Calculated properties

Calculations on gallium oxide (space group R3m) with HSEsol (remark: doubtful: it includes the strain energy of another functional's geometry) yield a relative energy E_rel (reference: C2/m structure) of 87.12 meV/atom.
Calculations on LiO (space group Pnma) with r²SCAN yield a relative energy E_rel (reference: C2/m structure) of -10.66 meV/atom.
Calculations on In2S3 (space group C2/c) with LDA (remark: doubtful: it includes the strain energy of another functional's geometry) yield a relative energy E_rel (reference: C2/m structure) of 62.48 meV/atom.
With SevenNet-l3i5 (machine-learned potential), we obtain for AgBiO2 (space group P21/m) a relative energy E_rel (reference: C2/m structure) of -18.22 meV/atom.
Calculations on CsBeAs (space group P-6m2) with LDA (remark: doubtful: it includes the strain energy of another functional's geometry) yield a relative energy E_rel (reference: C2/m structure) of 81.78 meV/atom.
With HSE, we obtain for WAlO4 (space group Cmmm) (remark: doubtful: it includes the strain energy of another functional's geometry) a relative energy E_rel (reference: C2/m structure) of 57.79 meV/atom.
With HSE, we obtain for molybdenum diarsenide (space group C2/m) (initialized in the C2 phase) (remark: doubtful: it includes the strain energy of another functional's geometry) a relative energy E_rel (reference: C2/m structure) of 0.02 meV/atom.
Calculations on GaNbO4 (space group Pnc2) with optB88-vdW (remark: doubtful: it includes the strain energy of another functional's geometry) yield a relative energy E_rel (reference: C2/m structure) of 8.27 meV/atom.
Calculations on silver metaborate (space group I-42d) with rev-vdW-DF2 (remark: doubtful: two programs disagree under rev-vdW-DF2) yield a relative energy E_rel (reference: C2/m structure) of 43.15 meV/atom.